Calculated properties

CuNbO₃ in P1̄ by DFT (r2SCAN) → crystallographic density Dx 4.71 g cm⁻³, decomposition energy (negative if stable) 48 meV/atom, crystal binding energy relative to isolated atoms 5.90 eV atom⁻¹
Cu₂MoO₄ in Fddd, (001) surface by DFT (r2SCAN) → E_vac − E_VBM 5.48 eV
KCu₃Ni₃Sc(P₂O₇)₄ in P1 by r²SCAN+U → calculated band-gap energy 1.59 eV
Si₂(CN₂)N₂ in P4₂/m, (110) surface by DFT (r2SCAN) → surface energy per unit area 0.81 J/m2
SrAl2O4 in Pnma by DFT (r2SCAN) → bulk modulus K 184 GPa
LiNb6O12 in P21/c by r²SCANh → formation energy from the elements -2.70 eV atom⁻¹
Y₂Bi₂Ni₂ThO₄ in I4/mmm, (001) surface by PET-MAD, on structures that it relaxed and DFT didn't (remark: on the Bi side of (001), nearest to Bi) → dissociative adsorption barrier of gas-phase CO₂ (MLIP, on MLIP-relaxed structures) 3.18 eV, energy barrier for CO₂(ads) dissociation from a machine learning force field (MLFF), with structures optimised by the same model 3.42 eV, CO₂ dissociation TS energy from a machine-learning potential on structures it optimized 3.18 eV, co-adsorption energy of neighbouring CO₂ fragments from a machine-learning interatomic potential at its own optimised geometries 2.66 eV
RbPt2RhSe6 in P-31m by r²SCAN+rVV10 → modulus of rigidity (G) 16 GPa, E-modulus 42 GPa
Ca₂Hf₃O₈ in P1̄ by hybrid DFT (HSE06) → atomic volume 13.6 Å^3/atom
Zr₆Ni₁₆Si₇ in Fm3̄m by DFT (r2SCAN) → modulus of rigidity (G) 109 GPa, E-modulus 279 GPa
Cs₂CuP in Cmcm by r²SCAN+rVV10 → atomic volume 31.8 Å^3/atom
Li₂HgGeO₄ in Pmn2₁ by DFT (r2SCAN) → modulus of rigidity (G) 36 GPa, E-modulus 93 GPa
Ta₃VP₄ in Pmm2, (112) surface by DFT (r2SCAN) → surface energy per unit area 2.27 J/m2
coesite (SiO₂) by DFT (r2SCAN) → modulus of rigidity (G) 62 GPa, E-modulus 156 GPa [expt.: shear modulus = 61.6 GPa (coesite, 298 K, isotropic aggregate), Young's modulus = 157.06 GPa (coesite, 298 K, isotropic aggregate average from single-crystal elastic constants)]
ZnInAsTe in Pmn2₁ by DFT (r2SCAN) → electronic part of the relative permittivity at the r²SCAN level 9.91
BiCdSbO₆ in P312 by hybrid DFT (HSE06) → calculated band-gap energy 2.20 eV
MgVO₂ in R3̄m, (101̄4) surface by DFT (r2SCAN) → surface energy per unit area 1.27 J/m2
GaOF in Pmmn by rev-vdW-DF2 → net spin moment 0.00 μ_B/atom
Sc2Hf3Co3Cu2Ge2Sb3 in R3m by r²SCANh → net spin moment 0.00 μ_B/atom
Sr6YAl(BO3)6 in R-3 by DFT (r2SCAN) → calculated band-gap energy 5.75 eV
MnSc₂Mo₂O₁₂ in Pbcn, (001) surface by DFT (r2SCAN) → surface energy per unit area 0.52 J/m2
Zr₃In in Pm3̄m by DFT (r2SCAN) → bulk modulus K 100 GPa
TaIrSn in P4₂/mmc by DFT (r2SCAN) → atomic volume 20.0 Å^3/atom
CsNb₁₂C₆O₆ in P3̄1m by DFT (r2SCAN) → crystallographic density Dx 6.25 g cm⁻³, crystal binding energy relative to isolated atoms 7.07 eV atom⁻¹, electronic density of states at the Fermi level N(EF) 0.224 per eV per atom